First-principles data

Task: estimate the HSE06 with spin-orbit coupling result for indium(II) selenide (P3m1).
Answer: ΔE_valley (VBM, HSE06) 0.000 meV and HSE06+SOC band gap indirectness (E_dir − Eg) 0.05 eV

Task: estimate the HSE06 with spin-orbit coupling result for Ge₃I₅TeTl (P2₁/m).
Answer: ΔE_valley (VBM, HSE06) 0.000 meV

Q: What does HSE06 with spin-orbit coupling give for Bi₂GeTe₄ (R-3m)?
A: The ΔE_valley (VBM, HSE06) is 0.000 meV.

Q: What does HSE06 with spin-orbit coupling give for dibismuth tritelluride (R-3m)?
A: The ΔE_valley (VBM, HSE06) is 0.000 meV.

Q: What does HSE06 with spin-orbit coupling give for LiMg₂Te₃Tl (P3m1)?
A: The ΔE_valley (VBM, HSE06) is 0.000 meV and the HSE06+SOC band gap indirectness (E_dir − Eg) is 0.56 eV.

Task: estimate the HSE06 with spin-orbit coupling result for Bi₂STe₂ (R-3m).
Answer: ΔE_valley (VBM, HSE06) 0.000 meV

Task: estimate the HSE06 with spin-orbit coupling result for HgSe₄SnTl₂ (I-42m).
Answer: ΔE_valley (VBM, HSE06) 0.000 meV

Task: estimate the HSE06 with spin-orbit coupling result for AlInP₂Se₈ (P222).
Answer: ΔE_valley (VBM, HSE06) 0.000 meV